| compound | symmetry | method | result |
|---|---|---|---|
| IrBr3 | C2/m | r²SCAN+rVV10 | mean Bader atomic volume of iridium 16.3 Å3; mean Bader atomic volume of bromine 29.5 Å3 |
| Co2Rh5Pt5 | C2/m | r²SCAN | 3d orbital population per Co atom (occupied states) 7.5; barycentre of the filled part of the Co 3d band referenced to the Fermi energy -2.98 eV; 4d orbital population per Rh atom (occupied states) 8.2; barycentre of the filled part of the Rh 4d band referenced to the Fermi energy -2.85 eV; 5d orbital population per Pt atom (occupied states) 8.9; barycentre of the filled part of the Pt 5d band referenced to the Fermi energy -3.78 eV |
| Sr2Zn2Ga3 | C2/m | r²SCAN | volume 24.3 Å^3/atom |
| MnIrZn2 | I4/mmm | r²SCAN | bulk modulus 162 GPa |
| Sr5InSi2 | I4/mcm | r²SCAN | Sr 4d PDOS at E_F (states/eV/Sr atom) 0.23; In 5s PDOS at E_F (states/eV/In atom) 0.003; In 5p PDOS at E_F (states/eV/In atom) 0.62; Si 3p PDOS at E_F (states/eV/Si atom) 0.50 |
| CeMn2SnO6 | R3 | r²SCAN+U | m*_DOS (electrons) 44 m₀; effective conduction band density of states (300 K) 7.4e+21 cm⁻³; gap to the next-higher conduction band in the same spin channel 0.10 eV; energy separation to the opposite-spin conduction band minimum 0.03 eV; hole mass 7.6 m₀; density-of-states mass m_d* for holes 8.6 m₀ |
| B2 LuMg | Pm-3m | r²SCAN | imaginary part of the interband dielectric function at 3 eV 10; imaginary part of the interband dielectric function at 5 eV 3.4 |
| Rb2WCl4F2 | C2/m | r²SCAN+U+rVV10 shifted to the HSE06 gap | RI at 589 nm (vibration direction 49° from a) 1.73; refractive index at 589 nm at 39° to the c axis 1.86; refractive index n for 589 nm light polarised nearly perpendicular to (010) 1.90 |
| Y3Pd3Al8 | C2/m | r²SCAN | elastic stiffness C11 184 GPa; elastic stiffness C12 66.2 GPa; elastic stiffness C13 47.0 GPa; elastic stiffness C22 187 GPa; elastic stiffness C23 76.3 GPa; elastic stiffness C33 182 GPa |
| Na3LiTi2O6 | C2/m | r²SCAN | 3d orbital population per Ti atom (occupied states) 2.0; centroid of the occupied Ti 3d PDOS (E_VBM = 0) -2.79 eV; 2p orbital population per O atom (occupied states) 5.1; centroid of the occupied O 2p PDOS (E_VBM = 0) -1.80 eV |
| ScMgAg | P-62m | r²SCAN | principal component of the electric field gradient at the scandium site 1.44 ×10²¹ V/m²; electric field gradient asymmetry η at the scandium nucleus 0.16; Sc NQCC (absolute value) 7.67 MHz; highest ν_NQR(Sc) 1.64 MHz; principal component of the electric field gradient at the magnesium site 0.37 ×10²¹ V/m²; electric field gradient asymmetry η at the magnesium nucleus 0.22 |
| SrHg(SeO3)2 | R-3 | HSE | calculated minimum vertical gap between the valence and conduction bands 3.82 eV; bandgap calculated with spin–orbit coupling (SOC) 3.59 eV; calculated direct band gap with SOC 3.82 eV |
| Zr2O | P-31m | r²SCAN | reflectance at a wavelength of 450 nm 47 %; reflectance at a wavelength of 550 nm 49 %; reflectance at a wavelength of 633 nm 49 %; reflectance at a wavelength of 650 nm 49 % |
| ZrTiPd2Cu2In2 | P-4m2 | r²SCAN | CIE 1976 lightness 71; redness (a*) 1; CIELAB b* (+ yellow, − blue) 4; CIELAB chroma C* 4 |
| MgNiPt2 | I4/mmm | r²SCAN | electronic density of states N(E_F) with SO coupling 0.63 per eV per atom; E_coh with spin-orbit coupling 4.62 eV/atom |
| BaWN3 | P1 | r²SCAN+SOC | VB spin splitting 8 meV; spin-splitting parameter α of the valence band 0.15 eV Å; spin-orbit-induced spin splitting in the conduction band 110 meV; conduction-band spin-splitting coefficient α 0.53 eV Å |